W₂Ir₉Pt (space group #123), neutral V(W) defect, supercell of 48 atoms | r²SCAN | average outward displacement of the defect's nearest neighbors: -0.003 angstrom | maximum host-atom displacement Δr_max: 0.069 angstrom
Cs₂Hg₃Ge₂S₈ (space group #2), neutral V(Ge) defect, supercell of 30 atoms | GGA-PBEsol | average outward displacement of the defect's nearest neighbors: -0.386 angstrom | maximum host-atom displacement Δr_max: 1.623 angstrom
Hf₂Nb₂CN₃ (space group #123), neutral V(Nb) defect, supercell of 32 atoms | r²SCAN | average outward displacement of the defect's nearest neighbors: 0.035 angstrom | maximum host-atom displacement Δr_max: 0.142 angstrom
InAlAsSb (space group #156), neutral As(In) defect, supercell of 36 atoms | r²SCAN | average outward displacement of the defect's nearest neighbors: -0.010 angstrom | maximum host-atom displacement Δr_max: 0.040 angstrom
Ti2AlN (space group R3m), neutral Ti vacancy (site 2 of 2), 28-atom cell | r²SCAN | average outward displacement of the defect's nearest neighbors: 0.059 angstrom | maximum host-atom displacement Δr_max: 0.085 angstrom
Sc₁₀As₃Se₃ (space group #189), neutral V(Se) defect, supercell of 32 atoms | r²SCAN | average outward displacement of the defect's nearest neighbors: -0.013 angstrom | maximum host-atom displacement Δr_max: 0.093 angstrom
Pb₂SnS₂Se (space group #1), neutral Sn(Se) defect (next to 3 Pb and 3 Sn), supercell of 36 atoms | HSE | average outward displacement of the defect's nearest neighbors: -0.021 angstrom | maximum host-atom displacement Δr_max: 0.424 angstrom
Ta₄Mo₃Ir (space group #47), neutral V(Ta) defect (next to 8 Mo), supercell of 32 atoms | r²SCAN | average outward displacement of the defect's nearest neighbors: -0.027 angstrom | maximum host-atom displacement Δr_max: 0.052 angstrom
LaCu10In (space group Pmmm), neutral Cu vacancy (site 5 of 5), 24-atom cell | r²SCAN | average outward displacement of the defect's nearest neighbors: -0.028 angstrom | maximum host-atom displacement Δr_max: 0.352 angstrom
ZnGa₂GeO₆ (space group #164), neutral V(O) defect (next to 3 Ga), supercell of 40 atoms | r²SCAN | average outward displacement of the defect's nearest neighbors: -0.105 angstrom | maximum host-atom displacement Δr_max: 0.106 angstrom
LiIO₃ (space group #143), neutral V(Li) defect, supercell of 30 atoms | r²SCAN | average outward displacement of the defect's nearest neighbors: 0.150 angstrom | maximum host-atom displacement Δr_max: 0.450 angstrom
Sn2GeSi9 (space group Pmm2), neutral Ge vacancy, 48-atom cell | r²SCAN (remark: doubtful: a label or description may not fit the structure that was computed) | average outward displacement of the defect's nearest neighbors: -0.637 angstrom | maximum host-atom displacement Δr_max: 2.360 angstrom